crystal & case & theory & closest Ir···C distance to the leaving ligand in the undissociated reactant [Å] & d_max(Ir-C) to the leaving ligand in the reactant [Å] & total Wiberg-Mayer bond order to the leaving ligand & Bader charge of the leaving ligand in the reactant [e] & ΔE_elec for dissociation into unrelaxed fragments [kJ mol⁻¹] \\
\hline
gas-phase reaction Ir(allyl)(CO)2 → Ir(CO)2 + allyl & - & PBE0-D3(BJ) & 2.176 & 2.191 & 1.04 & -0.17 & 457 \\
gas-phase reaction Ir(iPr-amd)(C2H4)2 → Ir(iPr-amd)(C2H4) + C2H4 & iPr-amd: N,N'-diisopropylacetamidinato & PBE0-D3(BJ) & 2.090 & 2.109 & 1.22 & -0.16 & 297 \\